Q: What does r2SCAN+SOC give for tetragonal AlMnZr₂ (P4/mmm, no. 123)?
A: The magneto-crystalline anisotropy energy density K_MCA is -0.064 MJ/m³ and the MAE is -0.030 meV per magnetic atom.

Q: What does r2SCAN+SOC give for rhombohedral Cr₃Mg₂YS₈ (R3̄m, no. 166)?
A: The Cr orbital magnetic moment (spin quantization axis along c) is -0.017 μB and the orbital moment per Cr atom (M ∥ a) is -0.017 μB.

Q: What does DFT (r2SCAN) give for La3Mg3IrAu2 (P-62m)?
A: The Ir-site Vzz is -10.9 ×10²¹ V/m², the asymmetry parameter η of the Ir EFG tensor is 0.00, the Ir NQCC (absolute value) is 214 MHz and the max. NQR freq. (Ir) is 107 MHz.

Task: estimate the HSE06+SOC result for tetragonal ScCu₂YO₂Se₂ (P4mm, no. 99).
Answer: intrinsic charge-carrier density (ni, 900 K) 4.1e+14 cm⁻³

Task: estimate the hybrid DFT (HSE06) result for orthorhombic MnBaN₃ (Cmcm, no. 63).
Answer: computed band gap 0.17 eV

Q: What does hybrid DFT (HSE06) give for monoclinic BiEuRa₂O₆ (C2/m, no. 12)?
A: The computed direct band gap is 3.47 eV.

Task: estimate the r2SCAN+SOC result for CrAl5 (R-3c).
Answer: Cr orbital magnetic moment (spin quantization axis along c) -0.002 μB and orbital moment per Cr atom (M ∥ a) -0.006 μB

Q: What does r2SCAN+SOC give for Sc3MnPd12 (P4/mmm)?
A: The magneto-crystalline anisotropy energy density K_MCA is -0.014 MJ/m³ and the MAE is -0.022 meV per magnetic atom.

Task: estimate the DFT (r2SCAN) result for the 197Au Mössbauer spectrum of orthorhombic Zn₃AuZr₃ (Imm2, no. 44).
Answer: ΔEQ(Au) 3.82 mm/s, Au-site Vzz 35.9 ×10²¹ V/m² and asymmetry parameter η of the Au EFG tensor 0.13

Task: estimate the DFT (r2SCAN) result for the 193Ir Mössbauer spectrum of monoclinic Pt₂IrLa₄ (C2/m, no. 12).
Answer: ΔEQ(Ir) -2.00 mm/s, Ir-site Vzz -11.9 ×10²¹ V/m² and asymmetry parameter η of the Ir EFG tensor 0.77

Q: What does r2SCAN+SOC give for Ba2Mg2Sb3 (C2/m) (remark: The undoped crystal's own electrons and holes change the coefficient by 10 μV/K or more up to 10¹⁸ per cm³ at 600 K and up to 10¹⁹ at 900 K, and the second set's often at heavier doping and lower temperature too. Those values hang on the gap, and on giving electrons and holes the same relaxation time. r2SCAN usually makes a gap too narrow. HSE06 gives these bands a gap of 0.68 eV)?
A: The Seebeck coefficient S of the undoped material at 900 K along the axis of second-highest conductivity is -26 μV K⁻¹.

Q: What does r2SCAN with HSE06 band edges give for a niobium interstitial (Nbᵢ) in triclinic NbBiO₄ (P1̄, no. 2) (growth conditions giving the lowest defect formation energy) (remark: further charges may be stable)?
A: The defect formation energy at mid-gap is 1.33 eV.

Q: What does DFT (r2SCAN) give for the 193Ir Mössbauer spectrum of CaLa3Ir2 (Ibam)?
A: The ΔEQ(Ir) is 1.37 mm/s, the Ir-site Vzz is 8.58 ×10²¹ V/m² and the asymmetry parameter η of the Ir EFG tensor is 0.47.

Q: What does r2SCAN+rVV10 shifted to the HSE06 gap give for monoclinic C₁₆H₁₂ (P2₁/c, no. 14)?
A: The Abbe number (νd) is 9.6.

Q: What does r2SCAN+SOC give for tetragonal Cr₂BaP₂ (I4/mmm, no. 139)?
A: The Cr orbital magnetic moment (spin quantization axis along c) is -0.016 μB and the orbital moment per Cr atom (M ∥ a) is -0.016 μB.

Q: What does DFT (r2SCAN) give for orthorhombic In₂ZnPt₂RhY₃ (Amm2, no. 38)?
A: The Pt-site Vzz is 32.6 ×10²¹ V/m² and the asymmetry parameter η of the Pt EFG tensor is 0.20.